Relaxed structures from a DFT study of interstitial Be at the perfect 60° dislocation in Si (Fd-3m)

They can include metastable forms and reference structures, such as a clean host or a free molecule. Learned potentials proposed many of the starting structures, and made any amorphous part.

The defect in the dipole's cell (BeSi576), relaxed in r2SCAN:
577
Lattice="18.2425 -18.9558 -1.0481 21.6862 18.9558 0.6063 0 0 15.3992" pbc="T T T"
Si 23.848 -0.403 -0.164
Si 17.623 -2.763 -0.056
Si 25.991 0.464 -0.114
Si 19.824 -16.201 0.006
Si 22.109 -15.402 0.021
Si 15.474 -3.6 0.009
Si 22.101 -3.559 -0.023
Si 24.31 -2.742 0.004
Si 15.471 -15.434 0.056
Si 15.632 -13.083 0.128
Si 22.273 -13.033 0.071
Si 17.839 -12.252 0.085
Si 24.547 -12.269 0.114
Si 17.888 -9.892 0.105
Si 24.593 -9.874 0.113
Si 20.099 -9.086 0.083
Si 13.496 -6.838 0.143
Si 20.046 -6.723 0.054
Si 26.84 -6.646 0.133
Si 15.638 -5.954 0.087
Si 22.258 -5.925 0.056
Si 11.298 -3.182 0.142
Si 13.535 -9.157 0.171
Si 26.848 -9.072 0.174
Si 29.091 -5.751 0.203
Si 29.083 -3.296 0.172
Si 11.336 -9.893 0.336
Si 10.893 -0.934 0.331
Si 31.523 -2.624 0.36
Si 32.179 -0.306 0.447
Si 9.127 -6.148 0.476
Si 38.802 -0.427 0.511
Si 34.477 0.401 0.497
Si 6.912 -6.791 0.596
Si 9.143 -3.862 0.584
Si 34.934 2.732 0.714
Si 4.991 -2.748 0.752
Si 30.784 3.823 0.902
Si 33.019 6.755 0.873
Si 5.436 -0.412 0.966
Si 7.711 0.309 1.037
Si 1.15 0.411 0.971
Si 30.803 6.111 0.998
Si 8.4 2.62 1.134
Si 28.598 9.858 1.128
Si 28.665 3.026 1.288
Si 10.841 3.291 1.345
Si 10.84 5.746 1.3
Si 26.463 6.757 1.277
Si 13.085 9.065 1.321
Si 26.411 9.089 1.274
Si 24.303 13.063 1.341
Si 29.109 0.755 1.371
Si 17.674 5.913 1.434
Si 24.3 5.93 1.386
Si 13.092 6.638 1.364
Si 19.886 6.709 1.429
Si 19.835 9.073 1.399
Si 15.341 9.867 1.376
Si 22.047 9.876 1.371
Si 22.096 12.235 1.391
Si 15.388 12.263 1.375
Si 17.664 13.022 1.413
Si 24.459 15.415 1.414
Si 15.62 2.726 1.499
Si 22.308 2.744 1.539
Si 17.828 3.547 1.518
Si 24.458 3.581 1.478
Si 17.831 15.39 1.462
Si 20.118 16.187 1.473
Si 13.973 -0.458 1.679
Si 20.537 -0.415 1.733
Si 16.111 0.388 1.669
Si 22.715 0.402 1.743
Si 18.753 -15.402 1.94
Si 18.752 -3.569 1.886
Si 14.374 -2.81 1.929
Si 20.935 -2.762 1.879
Si 27.153 -0.31 1.868
Si 16.514 -16.239 1.96
Si 18.926 -13.042 1.999
Si 21.165 -12.24 1.996
Si 21.216 -9.873 2.008
Si 16.794 -9.099 2.036
Si 23.453 -9.084 2.028
Si 16.736 -6.745 2.013
Si 23.413 -6.706 1.994
Si 18.919 -5.929 1.971
Si 25.646 -5.892 2.035
Si 12.363 -3.911 2.046
Si 25.531 -3.511 1.963
Si 27.765 -2.623 2.04
Si 14.579 -12.262 2.063
Si 14.611 -9.926 2.092
Si 27.973 -9.918 2.118
Si 30.227 -6.615 2.148
Si 12.434 -6.193 2.121
Si 32.517 -5.874 2.248
Si 10.235 -9.169 2.298
Si 32.638 -3.485 2.288
Si 34.986 -2.759 2.347
Si 10.228 -6.869 2.362
Si 35.488 -0.427 2.423
Si 37.763 0.38 2.445
Si 31.239 0.69 2.361
Si 5.865 -5.968 2.543
Si 8.124 -2.955 2.544
Si 5.938 -3.641 2.643
Si 33.968 3.614 2.668
Si 10.845 -0.9 2.776
Si 31.768 2.94 2.767
Si 34.061 5.943 2.77
Si 2.194 -0.399 2.895
Si 4.481 0.405 2.934
Si 8.567 -0.672 2.957
Si 4.954 2.743 2.993
Si 29.712 6.822 2.966
Si 29.695 9.125 3.027
Si 7.3 3.466 3.061
Si 7.42 5.858 3.095
Si 27.554 6.015 3.205
Si 9.708 6.601 3.202
Si 11.961 9.906 3.229
Si 25.319 9.909 3.195
Si 25.35 12.241 3.242
Si 12.148 2.625 3.325
Si 27.65 3.684 3.3
Si 14.284 5.879 3.309
Si 16.518 6.694 3.346
Si 23.193 6.726 3.31
Si 16.48 9.075 3.31
Si 23.138 9.078 3.286
Si 18.719 9.861 3.323
Si 18.772 12.229 3.334
Si 21.013 13.028 3.327
Si 25.551 2.787 3.423
Si 14.393 3.496 3.388
Si 21.174 3.557 3.445
Si 21.008 5.915 3.358
Si 21.19 15.388 3.386
Si 23.434 16.22 3.366
Si 12.687 0.305 3.506
Si 18.99 2.749 3.464
Si 17.221 -0.423 3.636
Si 19.384 0.402 3.631
Si 23.886 -0.401 3.711
Si 22.1 -3.559 3.827
Si 17.632 -2.767 3.801
Si 26.038 0.474 3.752
Si 19.821 -16.199 3.855
Si 15.474 -15.433 3.899
Si 22.103 -15.396 3.868
Si 22.271 -13.029 3.919
Si 17.842 -12.253 3.934
Si 20.099 -9.087 3.932
Si 20.046 -6.722 3.901
Si 15.639 -5.957 3.943
Si 22.258 -5.926 3.905
Si 15.486 -3.602 3.855
Si 11.221 -3.001 3.855
Si 24.313 -2.745 3.856
Si 15.633 -13.079 3.969
Si 24.544 -12.266 3.961
Si 17.888 -9.893 3.954
Si 24.591 -9.874 3.961
Si 26.847 -9.075 4.024
Si 13.512 -6.873 4.048
Si 26.837 -6.65 3.982
Si 29.09 -5.761 4.048
Si 29.078 -3.313 4.008
Si 13.544 -9.184 4.05
Si 11.338 -9.906 4.191
Si 31.514 -2.646 4.207
Si 9.136 -6.1 4.314
Si 32.126 -0.325 4.262
Si 34.443 0.403 4.344
Si 6.922 -6.758 4.438
Si 9.135 -3.801 4.409
Si 38.804 -0.431 4.359
Si 5.016 -2.749 4.616
Si 34.935 2.734 4.56
Si 33.017 6.742 4.729
Si 1.133 0.415 4.811
Si 30.804 3.787 4.762
Si 5.537 -0.424 4.856
Si 30.802 6.085 4.852
Si 7.881 0.289 4.974
Si 8.433 2.626 4.994
Si 28.599 9.889 4.973
Si 26.427 6.843 5.094
Si 26.396 9.155 5.105
Si 10.856 3.299 5.203
Si 10.847 5.75 5.155
Si 24.294 5.943 5.233
Si 13.097 6.64 5.216
Si 13.087 9.065 5.173
Si 19.835 9.073 5.248
Si 15.343 9.864 5.228
Si 22.048 9.877 5.219
Si 22.098 12.237 5.241
Si 15.391 12.257 5.228
Si 24.31 13.057 5.192
Si 15.608 2.727 5.346
Si 28.715 2.968 5.267
Si 24.442 3.589 5.329
Si 17.671 5.911 5.285
Si 19.885 6.707 5.279
Si 17.666 13.017 5.263
Si 17.835 15.383 5.312
Si 24.475 15.413 5.271
Si 20.118 16.184 5.321
Si 22.296 2.753 5.385
Si 17.823 3.543 5.367
Si 13.841 -0.502 5.5
Si 16.007 0.378 5.503
Si 20.536 -0.415 5.575
Si 22.694 0.409 5.575
Si 18.757 -3.572 5.741
Si 20.938 -2.761 5.731
Si 27.231 -0.324 5.714
Si 16.516 -16.234 5.809
Si 18.756 -15.403 5.792
Si 21.166 -12.241 5.848
Si 23.413 -6.705 5.844
Si 18.927 -5.93 5.823
Si 12.291 -3.739 5.81
Si 25.535 -3.509 5.813
Si 14.377 -2.811 5.766
Si 18.927 -13.043 5.85
Si 14.596 -12.276 5.918
Si 21.216 -9.873 5.859
Si 16.801 -9.096 5.887
Si 23.454 -9.085 5.878
Si 16.745 -6.742 5.864
Si 12.387 -6.064 5.936
Si 25.648 -5.891 5.887
Si 27.782 -2.639 5.884
Si 14.63 -9.95 5.952
Si 27.974 -9.914 5.969
Si 30.228 -6.61 6
Si 10.24 -9.145 6.138
Si 32.519 -5.873 6.099
Si 32.644 -3.485 6.137
Si 10.221 -6.843 6.201
Si 34.992 -2.759 6.194
Si 31.376 0.655 6.236
Si 35.491 -0.426 6.26
Si 37.77 0.382 6.29
Si 5.881 -5.957 6.399
Si 8.187 -2.951 6.418
Si 29.091 0.885 6.383
Si 5.983 -3.627 6.508
Si 34.005 3.623 6.527
Si 31.818 2.94 6.624
Si 34.076 5.949 6.623
Si 2.169 -0.399 6.723
Si 4.438 0.415 6.743
Si 4.95 2.747 6.834
Si 29.708 6.852 6.8
Si 8.771 -0.727 6.915
Si 7.298 3.48 6.901
Si 7.418 5.867 6.941
Si 29.701 9.151 6.866
Si 27.502 6.172 7.023
Si 27.571 3.889 7.069
Si 9.707 6.607 7.051
Si 23.139 9.087 7.137
Si 11.962 9.91 7.08
Si 25.322 9.917 7.058
Si 25.361 12.251 7.099
Si 12.151 2.595 7.184
Si 14.391 3.487 7.242
Si 14.281 5.873 7.163
Si 21.009 5.918 7.209
Si 16.516 6.691 7.198
Si 23.192 6.734 7.159
Si 16.479 9.072 7.163
Si 18.718 9.858 7.174
Si 18.77 12.226 7.186
Si 21.01 13.025 7.177
Si 21.183 15.385 7.235
Si 23.422 16.217 7.208
Si 18.989 2.75 7.314
Si 25.558 2.797 7.252
Si 21.171 3.558 7.297
Si 12.753 0.281 7.43
Si 17.211 -0.418 7.454
Si 23.824 -0.397 7.535
Si 19.384 0.402 7.466
Si 25.964 0.452 7.544
Si 17.624 -2.76 7.645
Si 19.825 -16.203 7.708
Si 22.11 -15.402 7.722
Si 15.475 -3.597 7.71
Si 22.104 -3.557 7.677
Si 24.313 -2.735 7.702
Si 15.489 -15.432 7.759
Si 15.64 -13.081 7.829
Si 22.274 -13.033 7.771
Si 24.548 -12.269 7.814
Si 17.845 -12.25 7.785
Si 17.89 -9.89 7.805
Si 24.594 -9.873 7.813
Si 20.101 -9.084 7.783
Si 13.5 -6.832 7.843
Si 20.048 -6.721 7.754
Si 26.842 -6.643 7.833
Si 15.64 -5.949 7.787
Si 22.259 -5.923 7.756
Si 11.299 -3.178 7.842
Si 13.542 -9.149 7.87
Si 26.849 -9.07 7.875
Si 29.095 -5.749 7.901
Si 29.095 -3.294 7.863
Si 11.343 -9.878 8.035
Si 10.893 -0.93 8.031
Si 31.542 -2.626 8.057
Si 9.128 -6.141 8.176
Si 38.806 -0.428 8.215
Si 32.241 -0.32 8.15
Si 34.515 0.396 8.214
Si 6.912 -6.779 8.295
Si 9.144 -3.856 8.284
Si 34.959 2.731 8.416
Si 4.991 -2.749 8.452
Si 30.803 3.851 8.577
Si 33.029 6.773 8.569
Si 5.435 -0.413 8.665
Si 7.71 0.309 8.736
Si 1.154 0.408 8.672
Si 30.813 6.136 8.685
Si 29.059 0.925 8.825
Si 8.4 2.619 8.834
Si 28.595 9.873 8.826
Si 28.642 3.176 8.968
Si 10.841 3.291 9.044
Si 10.841 5.746 9
Si 26.42 6.847 8.982
Si 13.086 9.066 9.024
Si 26.39 9.156 8.979
Si 24.305 13.059 9.043
Si 17.675 5.915 9.135
Si 24.289 5.944 9.083
Si 13.093 6.638 9.065
Si 19.887 6.711 9.13
Si 19.836 9.074 9.1
Si 15.343 9.866 9.081
Si 22.048 9.878 9.071
Si 22.096 12.236 9.091
Si 15.389 12.262 9.083
Si 17.666 13.02 9.115
Si 24.459 15.412 9.114
Si 15.62 2.727 9.2
Si 22.299 2.752 9.237
Si 17.827 3.55 9.219
Si 24.446 3.591 9.164
Si 17.834 15.388 9.167
Si 20.121 16.186 9.175
Si 13.973 -0.456 9.38
Si 20.531 -0.411 9.436
Si 16.111 0.39 9.372
Si 22.706 0.412 9.442
Si 27.206 -0.271 9.495
Si 18.758 -15.4 9.644
Si 18.754 -3.566 9.586
Si 14.375 -2.806 9.629
Si 20.938 -2.758 9.579
Si 16.521 -16.237 9.667
Si 18.93 -13.039 9.7
Si 21.168 -12.236 9.697
Si 21.22 -9.868 9.708
Si 16.796 -9.097 9.735
Si 23.458 -9.076 9.728
Si 16.737 -6.744 9.713
Si 23.421 -6.695 9.693
Si 18.921 -5.927 9.671
Si 25.655 -5.874 9.734
Si 12.364 -3.906 9.746
Si 25.548 -3.486 9.659
Si 27.79 -2.59 9.728
Si 14.579 -12.261 9.761
Si 14.612 -9.925 9.791
Si 27.974 -9.916 9.818
Si 12.437 -6.188 9.82
Si 30.226 -6.606 9.852
Si 10.239 -9.157 9.997
Si 32.516 -5.866 9.955
Si 32.636 -3.474 9.997
Si 34.988 -2.756 10.05
Si 31.171 0.711 9.969
Si 10.231 -6.859 10.062
Si 35.503 -0.428 10.14
Si 5.865 -5.967 10.246
Si 8.124 -2.954 10.245
Si 37.773 0.38 10.154
Si 5.938 -3.64 10.345
Si 31.768 2.941 10.438
Si 33.971 3.613 10.356
Si 10.845 -0.899 10.477
Si 34.061 5.943 10.463
Si 2.195 -0.402 10.598
Si 4.482 0.404 10.636
Si 8.567 -0.671 10.658
Si 4.955 2.742 10.694
Si 29.717 6.846 10.653
Si 29.7 9.144 10.722
Si 7.3 3.466 10.761
Si 7.42 5.858 10.796
Si 27.611 3.818 10.945
Si 27.531 6.118 10.885
Si 9.708 6.602 10.902
Si 11.961 9.912 10.93
Si 25.313 9.922 10.92
Si 12.148 2.625 11.025
Si 14.284 5.88 11.011
Si 16.519 6.694 11.048
Si 23.19 6.729 11.013
Si 16.481 9.074 11.014
Si 23.136 9.082 10.99
Si 18.721 9.86 11.026
Si 18.773 12.228 11.037
Si 25.347 12.251 10.955
Si 21.015 13.027 11.029
Si 25.555 2.824 11.106
Si 14.394 3.496 11.089
Si 21.172 3.559 11.147
Si 21.006 5.917 11.061
Si 21.191 15.387 11.089
Si 23.436 16.216 11.069
Si 12.686 0.306 11.207
Si 18.99 2.749 11.165
Si 17.222 -0.422 11.339
Si 19.386 0.403 11.335
Si 23.91 -0.379 11.394
Si 26.071 0.513 11.402
Si 22.111 -3.547 11.525
Si 17.633 -2.766 11.501
Si 19.823 -16.198 11.557
Si 15.468 -15.428 11.6
Si 22.105 -15.394 11.57
Si 22.272 -13.028 11.62
Si 17.841 -12.25 11.633
Si 20.101 -9.082 11.631
Si 20.051 -6.716 11.6
Si 15.639 -5.957 11.643
Si 22.264 -5.916 11.604
Si 15.487 -3.602 11.554
Si 11.22 -3.001 11.556
Si 24.326 -2.727 11.552
Si 15.631 -13.075 11.668
Si 24.545 -12.264 11.661
Si 17.889 -9.889 11.654
Si 24.593 -9.87 11.661
Si 13.543 -9.184 11.749
Si 26.848 -9.069 11.722
Si 13.512 -6.873 11.747
Si 26.84 -6.643 11.681
Si 29.086 -5.744 11.75
Si 29.078 -3.286 11.71
Si 11.338 -9.906 11.888
Si 31.497 -2.608 11.904
Si 32.068 -0.262 11.931
Si 9.136 -6.1 12.016
Si 34.422 0.418 12.036
Si 6.922 -6.761 12.14
Si 9.135 -3.801 12.11
Si 38.808 -0.432 12.065
Si 5.016 -2.75 12.319
Si 34.927 2.739 12.255
Si 29.198 0.654 12.414
Si 30.8 3.804 12.422
Si 33.017 6.742 12.421
Si 1.137 0.416 12.515
Si 30.8 6.096 12.539
Si 5.538 -0.425 12.557
Si 7.882 0.288 12.675
Si 8.434 2.625 12.695
Si 28.601 9.886 12.677
Si 28.704 2.942 12.782
Si 26.435 6.834 12.825
Si 26.401 9.15 12.826
Si 10.856 3.3 12.903
Si 10.847 5.751 12.854
Si 24.296 5.944 12.934
Si 13.096 6.641 12.916
Si 13.087 9.067 12.873
Si 15.342 9.866 12.93
Si 22.049 9.876 12.924
Si 22.098 12.236 12.945
Si 15.39 12.26 12.931
Si 24.31 13.057 12.905
Si 15.609 2.725 13.047
Si 24.444 3.591 13.027
Si 17.671 5.909 12.987
Si 19.885 6.706 12.983
Si 19.836 9.071 12.952
Si 17.665 13.018 12.964
Si 17.833 15.384 13.015
Si 24.475 15.413 12.978
Si 20.117 16.184 13.022
Si 22.299 2.753 13.085
Si 17.824 3.541 13.069
Si 13.841 -0.504 13.2
Si 16.006 0.376 13.204
Si 20.553 -0.412 13.273
Si 22.718 0.413 13.273
Si 18.759 -3.571 13.439
Si 20.941 -2.76 13.429
Si 27.243 -0.291 13.425
Si 16.508 -16.233 13.508
Si 18.751 -15.403 13.492
Si 18.925 -13.042 13.55
Si 21.165 -12.239 13.548
Si 23.416 -6.7 13.543
Si 18.928 -5.93 13.522
Si 12.29 -3.743 13.509
Si 25.538 -3.499 13.515
Si 14.375 -2.813 13.466
Si 14.585 -12.283 13.617
Si 21.217 -9.87 13.558
Si 16.797 -9.099 13.586
Si 23.455 -9.081 13.577
Si 16.744 -6.744 13.563
Si 12.384 -6.069 13.637
Si 25.651 -5.883 13.585
Si 27.781 -2.62 13.595
Si 14.624 -9.956 13.651
Si 27.974 -9.912 13.667
Si 30.225 -6.603 13.697
Si 10.237 -9.157 13.838
Si 32.514 -5.858 13.795
Si 32.632 -3.463 13.831
Si 10.219 -6.852 13.901
Si 34.985 -2.751 13.892
Si 31.242 0.7 13.936
Si 35.474 -0.417 13.951
Si 37.759 0.383 13.988
Si 5.882 -5.961 14.102
Si 8.187 -2.953 14.119
Si 5.983 -3.631 14.209
Si 33.969 3.61 14.219
Si 31.76 2.959 14.321
Si 34.061 5.938 14.32
Si 2.172 -0.397 14.426
Si 4.44 0.416 14.444
Si 4.952 2.748 14.534
Si 29.714 6.83 14.502
Si 8.771 -0.728 14.615
Be 29.059 0.657 14.602
Si 7.3 3.481 14.601
Si 7.418 5.868 14.64
Si 29.697 9.133 14.567
Si 27.636 3.727 14.741
Si 27.543 6.046 14.705
Si 9.707 6.609 14.75
Si 23.143 9.082 14.84
Si 11.961 9.915 14.778
Si 25.329 9.903 14.776
Si 25.364 12.241 14.809
Si 12.151 2.593 14.884
Si 14.391 3.485 14.941
Si 14.281 5.872 14.862
Si 21.013 5.915 14.912
Si 16.515 6.689 14.898
Si 23.198 6.728 14.865
Si 16.478 9.07 14.861
Si 18.717 9.858 14.875
Si 18.769 12.226 14.886
Si 21.009 13.025 14.878
Si 21.182 15.385 14.935
Si 23.42 16.221 14.91
Si 18.993 2.747 15.015
Si 25.555 2.79 14.955
Si 21.177 3.555 15
Si 12.752 0.279 15.129
Si 17.216 -0.42 15.152
Si 19.391 0.399 15.163
